{"formula": "RaSrBr₄", "sg": "R3̄m", "xc": "r2SCAN+rVV10", "average Bader charge of Ra [e]": 1.61, "average Bader charge of Sr [e]": 1.63, "average Bader charge of Br [e]": -0.81}
{"formula": "Sr2AgF6", "sg": "P-1", "xc": "r²SCAN", "average Bader charge of Ag [e]": 1.27, "average Bader charge of Sr [e]": 1.72, "average Bader charge of F [e]": -0.79}
{"formula": "C9H17NO2", "sg": "P-1", "xc": "r2SCAN+rVV10", "average Bader charge of C [e]": 0.24, "average Bader charge of H [e]": 0.09, "average Bader charge of O [e]": -1.28, "average Bader charge of N [e]": -1.17}
{"formula": "In6Ga2Sn", "sg": "C2/m", "xc": "r²SCAN", "average Bader charge of In [e]": 0.07, "average Bader charge of Ga [e]": -0.16, "average Bader charge of Sn [e]": -0.08}
{"formula": "K₃Ag₃As₂", "sg": "R3̄m", "xc": "r2SCAN+rVV10", "average Bader charge of K [e]": 0.77, "average Bader charge of Ag [e]": -0.14, "average Bader charge of As [e]": -0.95}
{"formula": "Na₅Cr₃F₁₄", "sg": "P2₁/c", "xc": "r2SCAN+U", "average Bader charge of Na [e]": 0.91, "average Bader charge of Cr [e]": 2.06, "average Bader charge of F [e]": -0.77}
{"formula": "LaIrZnAl", "sg": "R3m", "xc": "r²SCAN", "average Bader charge of La [e]": 1.49, "average Bader charge of Ir [e]": -2.82, "average Bader charge of Zn [e]": -0.32, "average Bader charge of Al [e]": 1.65}
{"formula": "Fr₂LiAsS₄", "sg": "Cmc2₁", "xc": "r2SCAN+rVV10", "average Bader charge of Fr [e]": 0.83, "average Bader charge of Li [e]": 0.89, "average Bader charge of As [e]": 1.23, "average Bader charge of S [e]": -0.95}
{"formula": "Tl3Mg2VF9", "sg": "P-3m1", "xc": "r2SCAN+U", "average Bader charge of Tl [e]": 0.87, "average Bader charge of Mg [e]": 1.80, "average Bader charge of V [e]": 1.63, "average Bader charge of F [e]": -0.87}
{"formula": "C₂₀H₁₆Cl₂N₄O₈Pt", "sg": "P1̄", "xc": "r2SCAN+rVV10", "average Bader charge of N [e]": -1.26, "average Bader charge of H [e]": 0.13, "average Bader charge of Pt [e]": 0.85, "average Bader charge of C [e]": 0.20, "average Bader charge of O [e]": -1.06, "average Bader charge of Cl [e]": 3.31}
{"formula": "Mg₄TiN₄", "sg": "P1̄", "xc": "r²SCAN", "average Bader charge of Mg [e]": 1.69, "average Bader charge of Ti [e]": 1.95, "average Bader charge of N [e]": -2.18}
{"formula": "Y₂Fe₃B₆", "sg": "Cmmm", "xc": "r²SCAN", "average Bader charge of Y [e]": 1.78, "average Bader charge of Fe [e]": 0.15, "average Bader charge of B [e]": -0.67}
{"formula": "Sr₃CaAu₂", "sg": "C2/m", "xc": "r²SCAN", "average Bader charge of Sr [e]": 0.92, "average Bader charge of Ca [e]": 1.05, "average Bader charge of Au [e]": -1.91}
{"formula": "Nb₂MnSi₂", "sg": "P4/mbm", "xc": "r²SCAN", "average Bader charge of Nb [e]": 0.87, "average Bader charge of Mn [e]": 0.32, "average Bader charge of Si [e]": -1.03}
{"formula": "WPt₁₂In₃", "sg": "P4/mmm", "xc": "r²SCAN", "average Bader charge of W [e]": 1.46, "average Bader charge of Pt [e]": -0.40, "average Bader charge of In [e]": 1.12}
{"formula": "CaSbO₃", "sg": "R3", "xc": "r²SCAN", "average Bader charge of Ca [e]": 1.60, "average Bader charge of Sb [e]": 2.47, "average Bader charge of O [e]": -1.36}
{"formula": "YMg2Sn2", "sg": "Cmcm", "xc": "r²SCAN", "average Bader charge of Y [e]": 1.51, "average Bader charge of Mg [e]": 0.83, "average Bader charge of Sn [e]": -1.57}
{"formula": "Mg₂Ag₄Ga", "sg": "P1", "xc": "r²SCAN", "average Bader charge of Mg [e]": 1.52, "average Bader charge of Ag [e]": -0.73, "average Bader charge of Ga [e]": -0.11}
{"formula": "Rb5PTe", "sg": "P4/mmm", "xc": "r2SCAN+rVV10", "average Bader charge of Rb [e]": 0.70, "average Bader charge of P [e]": -1.98, "average Bader charge of Te [e]": -1.53}
{"formula": "Au₄ICl₃", "sg": "Cmm2", "xc": "r2SCAN+rVV10", "average Bader charge of Au [e]": 0.25, "average Bader charge of I [e]": 0.03, "average Bader charge of Cl [e]": -0.35}
{"formula": "V₃Mn₄Al", "sg": "Pmmm", "xc": "r²SCAN", "average Bader charge of V [e]": 0.57, "average Bader charge of Mn [e]": -0.56, "average Bader charge of Al [e]": 0.53}
{"formula": "C30H35N3O4", "sg": "P1", "xc": "r2SCAN+rVV10", "average Bader charge of C [e]": 0.18, "average Bader charge of H [e]": 0.08, "average Bader charge of O [e]": -1.16, "average Bader charge of N [e]": -1.25}
{"formula": "K4H2S", "sg": "I41/amd", "xc": "r2SCAN+rVV10", "average Bader charge of K [e]": 0.78, "average Bader charge of H [e]": -0.79, "average Bader charge of S [e]": -1.54}
{"formula": "La₂PtGa₁₀", "sg": "I4/mmm", "xc": "r²SCAN", "average Bader charge of La [e]": 1.48, "average Bader charge of Pt [e]": -1.40, "average Bader charge of Ga [e]": -0.16}
{"formula": "Sc₄Mo₂Ge₃C₃", "sg": "C2/c", "xc": "r²SCAN", "average Bader charge of Sc [e]": 1.61, "average Bader charge of Mo [e]": 0.96, "average Bader charge of Ge [e]": -0.95, "average Bader charge of C [e]": -1.84}
{"formula": "Y₄Mg₃Fe₂", "sg": "P2/m", "xc": "r²SCAN", "average Bader charge of Y [e]": 1.17, "average Bader charge of Mg [e]": -0.11, "average Bader charge of Fe [e]": -2.18}
{"formula": "C₁₅H₁₁Cl₂NOS", "sg": "P1̄", "xc": "r2SCAN+rVV10", "average Bader charge of C [e]": 0.14, "average Bader charge of H [e]": 0.08, "average Bader charge of O [e]": -1.23, "average Bader charge of N [e]": -1.27, "average Bader charge of S [e]": 0.03, "average Bader charge of Cl [e]": -0.26}
{"formula": "SmTe2", "sg": "P4/nmm", "xc": "r2SCAN+rVV10", "average Bader charge of Sm [e]": 1.73, "average Bader charge of Te [e]": -0.86}
{"formula": "YRh₅P₂", "sg": "Immm", "xc": "r²SCAN", "average Bader charge of Y [e]": 1.84, "average Bader charge of Rh [e]": -0.31, "average Bader charge of P [e]": -0.13}
{"formula": "C₂₄H₃₂CuN₈O₄S₂", "sg": "P1̄", "xc": "r2SCAN+rVV10", "average Bader charge of N [e]": -1.34, "average Bader charge of H [e]": 0.09, "average Bader charge of Cu [e]": 1.24, "average Bader charge of C [e]": 0.47, "average Bader charge of O [e]": -1.25, "average Bader charge of S [e]": 0.15}
{"formula": "Cs₆Au₃HBr₂", "sg": "C2/m", "xc": "r2SCAN+rVV10", "average Bader charge of Cs [e]": 0.79, "average Bader charge of Au [e]": -0.78, "average Bader charge of H [e]": -0.77, "average Bader charge of Br [e]": -0.83}
{"formula": "Pt₃GeSi₂", "sg": "P2₁/m", "xc": "r²SCAN", "average Bader charge of Pt [e]": -1.03, "average Bader charge of Ge [e]": 0.57, "average Bader charge of Si [e]": 1.25}